Computed values

[HSE06 on r2SCAN geometries] Ge [No. 194], prism-plane stacking fault with (11-20) fault plane, rigid-body shift (1/2)[1-101] (remark: not checked against measurements; the cell has little or no gap): fault energy per unit area = 489 mJ/m²
[DFT-r2SCAN] AlN [No. 216], (112) antiphase boundary, translation state displaced in-plane from the ideal structure, arithmetic mean of two crystallographically distinct boundaries (remark: not checked against measurements; the two boundaries charge each other, so it depends on their spacing): fault energy per unit area = 6711 mJ/m²
[RPBE on r2SCAN geometries] Cu [No. 225], coherent twin interface on the (111) plane, 2% biaxial tensile strain in the plane (remark: not checked against measurements): fault energy per unit area = 22.0 mJ/m²
[DFT-r2SCAN] BeTe [No. 216], extrinsic SF on (111) (remark: not checked against measurements): fault energy per unit area = 23.9 mJ/m², unrelaxed fault energy = 25.8 mJ/m²
[DFT-r2SCAN] SiC [No. 186], SSSF (1,3) on (0001), 4H polytype, stacking in Zhdanov notation, counted towards the silicon face: fault energy per unit area = 15.2 mJ/m²
[PBEsol on r2SCAN geometries] CdSe [No. 216], ISF lying in the (111) plane: fault energy per unit area = 3.3 mJ/m²
[PBEsol on r2SCAN geometries] MgO [Fm-3m], coherent twin boundary through the cations on (111) (remark: not checked against measurements): fault energy per unit area = 1004 mJ/m²
[DFT-r2SCAN] BAs [No. 216], coherent twin interface on the (111) plane, ortho-twin (remark: not checked against measurements): fault energy per unit area = 15.9 mJ/m², unrelaxed fault energy = 20.8 mJ/m²
[PBEsol on r2SCAN geometries] Al [No. 225], coherent twin interface on the (111) plane, 2% biaxial tensile strain in the plane (remark: not checked against measurements): fault energy per unit area = 59.7 mJ/m²
[HSE06 on r2SCAN geometries] InAs [No. 216], coherent twin interface on the (111) plane, rotational twin, in-plane biaxial tension, ε = +2% (remark: not checked against measurements; the cell has little or no gap): fault energy per unit area = 16.1 mJ/m²
[PBEsol on r2SCAN geometries] (111) ISF in fcc Cu0.917Ag0.083 solid solution with random site occupancy, neglecting segregation (remark: the same calculation in r2SCAN missed its lab check): fault energy = 44.9 mJ/m²
[DFT-r2SCAN] GaN [No. 186], IDB* inversion domain boundary on (10-10), 2% biaxial tensile strain in the plane (remark: not checked against measurements): fault energy per unit area = 238 mJ/m²